Simulation summary

At the r2SCAN level, an ordered alloy with P substituting for 1 of 4 As atoms in gallium arsenide (F4̄3m, cubic) (Ga₄As₃P (P4̄3m), uncharged cell, stretched in the [111] direction with all other strains free to relax) shows a Ga-P bond length (most elongated bond of this type) under a tensile strain of 12.5% of 2.666 Å, a Ga-P bond length (most elongated bond of this type) under a tensile strain of 15% of 2.761 Å and a Ga-P bond length (most elongated bond of this type) under a tensile strain of 17.5% of 2.895 Å.